First-principles data

| crystal | system | functional | isotropic ¹³C hyperfine coupling a [MHz] | axial ¹³C hyperfine coupling b (A∥ = a + 2b) [MHz] | net spin on the atom (in its Voronoi cell) [electrons] |
|---|---|---|---|---|---|
| 4H-SiC | Ga(Si)-C(Si) complex, 4H polytype, charge 0, spin 1/2, on the hexagonal site of Si and the quasi-cubic site of Si, about Cs symmetry, nucleus: C with 3 Si at 1.85 to 1.88 Å and 1 Ga at 1.98 Å, 3.28 Å from the atom with the most spin, mean of 2 alike | PBEsol on HSE06 geometries | 3.80 | 6.15 | 0.058 |